We ran DFT-PBEsol on SrZn4Al [Cmmm] (compare: mixture) and found that its V0 (PBEsol) is 18.13 Å³ per atom and its E_f (PBEsol) is -0.228 eV per atom.
We ran anisotropic Eliashberg theory in PBEsol on BaMg [Pm-3m] and found that its anisotropic Eliashberg Tc is 0.0 K.
When YSbTe [P4/nmm] is calculated with r2SCAN, for the best-conducting or the mean polarisation, the Epl of the lowest plasmon mode (best-conducting or average polarization) is 16.37 eV.
When NaMg2Sn2 [P-3m1] is calculated with DFT (r2SCAN), the V/N is 27.1 Å³ per atom.
We ran r2SCAN+rVV10 on RbCrCl3 [C2/m] and found that its largest atomic magnetic moment is 3.37 μB, its μ0M is 0.00 T and its E(lowest non-FM order) − E(FM) is -51.9 meV per magnetic atom.
We ran DFT (r2SCAN) on Lu2PtSi [Fm-3m] and found that its solar absorptance of a flat surface is 42 %, its localised surface plasmon Q factor (−ε1/ε2) for 633 nm light is 0.25, its R(633 nm) is 51 %, its T_vis (daylight, 10 nm thick film) is 37 %, its reflectivity difference ΔR between polarisations at λ = 633 nm is 0 points and its ratio of the two largest principal plasma energies (smaller/larger) is 1.
We ran DFT (r2SCAN) on Ti2NiN [Cmcm] and found that its current spin polarization P (majority minus minority) is 0.0 %, its smallest principal value of the plasma frequency tensor is 3.25 eV, its maximum directional plasma frequency ωp,max is 3.88 eV, its ρλ figure of merit is 11.0 10⁻¹⁶ Ω m², its (ρλ)_min (best transport axis) is 10.3 10⁻¹⁶ Ω m² and its resistivity times electron mean free path along the axis where the product is largest is 12.5 10⁻¹⁶ Ω m².
We ran DFT-PBEsol on RbBi2F7 [Pmmn] and found that its calculated density is 5.84 g/cm3.
We ran DFT (r2SCAN) on α-sodium tetrahydridoborate [F-43m] and found that its V/N is 9.2 Å³ per atom.
We ran DFT-PBEsol on SrCd2In2 [I4/mmm] and found that its enthalpy of formation is -0.32 eV per atom.
We ran a calculation of effective masses (r2SCAN on HSE06's structure, without spin-orbit coupling) on lithium aluminium oxide (LiAlO2) [I-42d] and found that its hole effective mass in the lightest direction is 5.63 m_0, its mh* along the heaviest direction is 6.13 m_0, its splitting between the top two valence bands at the VBM is 0.28 eV, its minimum energy separation to the next conduction band for states near the CBM is 1.47 eV and its minimum energy spacing between the highest and second-highest valence bands near the band edge is 0.00 eV.
When NaCdF3 [R3c] (gap: HSE06) is calculated with the Bethe-Salpeter equation (on r2SCAN's bands, from HSE06's gap), the optical gap (first bright exciton, based on the HSE06 fundamental gap) is 5.12 eV.
We ran DFT (r2SCAN) on SrMg2Ag2 [I4/mmm] and found that its net spin moment is 0.00 μB/atom.
When LiInI [P-1] (wavelength: 633, thickness: 10) is calculated with r2SCAN+rVV10, the CIE b* is 1, the CIE 1976 a,b chroma is 3, the solar absorptance of a flat surface is 40 %, the T_vis (daylight, 10 nm thick film) is 67 %, the energy width of the hyperbolic regime is 2.91 eV and the reflectivity difference ΔR between polarisations at λ = 633 nm is 49 points.
We ran DFT (r2SCAN) on Zn5TeSe4 [I-4m2] and found that its net spin moment is 0.00 μB/atom.
When BiHgO2I [P4mm] is calculated with DFT (r2SCAN), the mh* along the heaviest direction is 6.29 m_0, the splitting between the top two valence bands at the VBM is 0.48 eV, the minimum energy separation to the next conduction band for states near the CBM is 0.85 eV, the minimum energy spacing between the highest and second-highest valence bands near the band edge is 0.26 eV and the average intralayer effective mass of electrons at the r²SCAN level is 0.33 m_0.
When TiP2 [P4/nmm] is calculated with DFT (r2SCAN), the net spin moment is 0.00 μB/atom.
When mercury(II) sulfate (HgSO4) [Pmn21] is calculated with r2SCAN, with polar phonons by Feynman's polaron, the phonon-renormalised electron mass (Fröhlich polaron) is 0.636 m_0.
When K2RhCl5·H2O [Pnma] is calculated with hybrid DFT (HSE06), the calculated energy gap is 3.09 eV.
We ran DFT (r2SCAN) on HgHfF6 [I4/m] and found that its enthalpy of formation is -3.10 eV per atom.
When BaPaO3 [Pm-3m] is calculated with DFT (r2SCAN), the calculated density is 7.64 g/cm3, the formation energy ΔEcp relative to the most competing phases is 57 meV/atom and the atomisation energy per atom is 6.84 eV per atom.
We ran hybrid DFT (HSE06) on CsSbO2 [C2/c] and found that its calculated energy gap is 3.35 eV.
When GeSiAs2O7 [P1] is calculated with r2SCAN+rVV10, the formation energy ΔEcp relative to the most competing phases is 77 meV/atom.
We ran DFT (r2SCAN) on rhenium(VI) oxide (ReO3) [I41/amd] and found that its net spin moment is 0.00 μB/atom.